{"compound": "chalcopyrite ZnGeAs2", "system": "Cr-on-Ge substitution, 1-in-8 replacement", "method": "PBEsol", "substitution energy [eV]": 1.3}
{"compound": "Cr3GaHfSe8", "space_group": "R3m, #160", "system": "neutral Se monovacancy (next to 2 Cr and 1 Hf), 26-atom simulation cell", "method": "r²SCAN", "average outward breathing displacement of the defect's nearest neighbours [Å]": 0.178, "maximum host-atom displacement [Å]": 0.418}
{"compound": "SiGe(0001) surface", "space_group": "P-6m2, #187", "system": "19.3 Å thick hydrogen-passivated film", "method": "HSE06@PBE", "calculated min. direct gap [eV]": 1.250}
{"compound": "MgMnPd6(100) surface", "space_group": "I4mm, #107", "system": "5.8 Å thick", "method": "r²SCAN", "remark": "doubtful: it includes the strain energy of another functional's geometry", "specific surface energy [J m⁻²]": 1.6}
{"compound": "YZrBi(100) surface", "space_group": "I4/mmm, #139", "system": "6.4 Å thick", "method": "HSE06", "remark": "doubtful: it includes the strain energy of another functional's geometry", "specific surface energy [J m⁻²]": 1.3}
{"compound": "MoVSe4", "space_group": "Pmma", "system": "neutral Mo vacancy, 24-atom cell, from the pure elements", "method": "LDA", "remark": "doubtful: it includes the strain energy of another functional's geometry", "formation enthalpy [eV]": 3.7}
{"compound": "Al7PAs6", "space_group": "R3m, #160", "method": "HSE03", "calculated largest energy gap near the Fermi level [eV]": 1.900, "calculated energy separation between the highest filled and lowest empty states [eV]": 1.900}
{"compound": "Ba3Pd7In2", "space_group": "C2/m, #12", "method": "PBEsol", "remark": "doubtful: it relaxed to a cell whose proportions differ from the given one's by over 8%", "density of electronic states g(E) within roughly 0.4 eV on either side of the Fermi level [states/eV per atom]": 0.440, "modulus of rigidity (Hill average) [GPa]": 32.56, "VRH Young's modulus [GPa]": 86.57, "elastic stiffness coefficient c11 [GPa]": 129.0, "elastic stiffness coefficient c12 [GPa]": 59.13, "elastic stiffness coefficient c13 [GPa]": 58.61}
{"compound": "YWN2", "space_group": "Pnma, #62", "system": "C-on-N substitution (next to 3 W and 3 Y), 1-in-16 replacement", "method": "HSE06", "calculated energy separation between the highest filled and lowest empty states [eV]": 0.000}
{"compound": "Ca2AlSi", "system": "(010) film, about 11 Å thick (on the ordered crystal's own axes), with Sr for the outermost Ca", "method": "HISS", "density of electronic states g(E) within roughly 0.2 eV on either side of the Fermi level [states/eV per atom]": 0.327}
{"compound": "PtAu2", "space_group": "P-3m1", "system": "(0001) surface, 14.1 Å film", "method": "PBEsol", "density of electronic states g(E) within roughly 0.2 eV on either side of the Fermi level [states/eV per atom]": 0.437}
{"compound": "Au13In3", "space_group": "P-6m2, #187", "method": "r²SCAN", "a-axis length [Å]": 5.914, "c-axis lattice parameter [Å]": 9.606}